Computed values

lithium copper selenide Li5CuSe3 (C2/c) | r2SCAN | volume per atom 17.3 Å³ per atom
intermetallic Ag2Ga2Bi (P4/mbm) | r2SCAN | volume per atom 20.6 Å³ per atom
chromium iridium telluride CrIrTe (Cmcm) | r2SCAN+rVV10 | volume per atom 20.6 Å³ per atom
RhPtCuSn (F-43m) | r2SCAN | volume per atom 15.1 Å³ per atom
intermetallic Y4Rh7Bi6 (Im-3m) | r2SCAN | volume per atom 21.0 Å³ per atom
intermetallic TiVWMn (F-43m) | r2SCAN | volume per atom 14.0 Å³ per atom
Cu2NiAsO6 (C2/c) | r2SCAN+U | volume per atom 9.9 Å³ per atom
lithium gold bromide LiAuBr4 (P21/c) | r2SCAN+rVV10 | volume per atom 26.4 Å³ per atom